First-principles data

Compound & Space group & System & Theory & Result \\
\hline
Ba2InNpS6 & #14 & neptunium-237 Mössbauer spectra & r2SCAN+rVV10 & isomeric shift of Np referred to NpAl2 -21 mm/s \\
C4H2ClF6N3O & #2 & - & r2SCAN+rVV10 & hole band mass in a direction inclined at 11° to [100] 25 m₀ \\
AgCuF4 & #14 & - & r2SCAN & ΔE to next VB (same spin) 0.19 eV \\
MnPd6Pt5 & #65 & - & r2SCAN & Fermi-level density of states 1.32 per eV per atom \\
Ba4TiIrO8 & #65 & - & r2SCAN shifted to the HSE06 gap & a-axis refractive index at 589 nm 2.38; index of refraction for b-polarized light (589 nm) 2.30; refractive index for 589 nm light polarised parallel to the c-axis 2.35 \\
Ag2HgNpO6 & #2 & - & r2SCAN & V/N 15.7 Å³ per atom \\
CaY2F8 & #123 & - & HSE06 & calculated minimum direct energy gap 9.23 eV; calculated band-gap energy (incl. SOC) 9.24 eV \\
Ca2IrZnN & #123 & - & r2SCAN & imaginary part of the dielectric constant due to interband transitions at 3 eV 8.7; imaginary part of the dielectric constant due to interband transitions at 5 eV 3.4 \\